Q: What does WC give for Pd₂InGa in P6₃/mmc, #194?
A: The density of states N(E) averaged over approximately E_F ± 0.2 eV is 0.275 states/eV per atom.

Task: estimate the HSE06 hybrid DFT result for a (010) slab of Y₂LuScO₆ in P2₁/c, #14 (film thickness 10.9 Å).
Answer: valence band maximum below the vacuum level 6.37 eV

Q: What does BEEF-vdW give for a (111) slab of AuCu3-type YbSn₃ (film thickness 5.3 Å)?
A: The work function Φ is 3.74 eV.

Task: estimate the PET-OMat-S (machine-learned potential) result for Ag₃AsSe₄ in Pmn2₁, #31.
Answer: Voigt–Reuss–Hill shear modulus 11.21 GPa, VRH Young's modulus 30.62 GPa, ν_VRH 0.366, longitudinal sound speed in the polycrystalline material 3.094 km s⁻¹, isotropic aggregate V_S 1.421 km s⁻¹ and elastic Debye temperature θ_D 159.5 K

Task: estimate the DFT (PBEsol) result for Re at the Ga position (ReGa) in wurtzite GaP in P6₃mc, #186 (with 25% rhenium).
Answer: computed HOMO-LUMO gap 0.000 eV

Q: What does DFT (PBEsol) give for Co₂Al in Cmmm, #65?
A: The ΔH_f is -0.33 eV atom⁻¹.

Task: estimate the DFT (PBEsol) result for Ti substituting for In (site 2 of 5) in In5GaAs2Sb4 in Cm (1 in 15) (remark: doubtful: the moment doesn't fit the electron count, so bands are partly filled on this k-mesh).
Answer: total spin magnetic moment of the cell 0.833 μB and maximum local spin moment 0.679 μB

Q: What does r2SCAN meta-GGA give for LuIrAl in P-62m?
A: The lattice parameter a is 6.927 angstrom, the unit cell dimension c is 3.949 angstrom, the calculated density is 11.97 g cm⁻³, the nearest-neighbor distance averaged over all atoms is 2.701 angstrom and the minimum nearest-neighbour distance is 2.598 angstrom.

Task: estimate the mBEEF result for YPdSn in P-62m.
Answer: density of states N(E) averaged over approximately E_F ± 0.4 eV 0.389 states/eV per atom

Task: estimate the BEEF-vdW result for a (100) slab of AgInS₂ in Pmn2₁, #31 (film thickness 10.3 Å) (remark: doubtful: it includes the strain energy of another functional's geometry).
Answer: surface energy σ 0.29 J/m^2

Q: What does r2SCAN meta-GGA give for Na at the Ba position (NaBa) (12-fold site) in Ba₂Nb₂O₇ in P2₁, #4 (1/8 substitution)?
A: The total spin magnetic moment of the cell is 1 μB and the maximum local spin moment is 0.113 μB.

Q: What does BEEF-vdW give for Pt₂SSe₂Te in Pm, #6?
A: The density of states N(E) averaged over approximately E_F ± 0.4 eV is 0.269 states/eV per atom.